We ran rev-vdW-DF2 on an ordered monolayer of the sulfonic acid C4H10O3S (R-SO3H → RSO3* + ½ H2, R = butyl) on clean W(110) (grafting density 4.72 molecules/nm², 1 per simulation cell) (remark: this kind of calculation missed its lab check; such changes were mostly too negative) and found that its work function shift relative to the uncoated surface is -3.46 eV.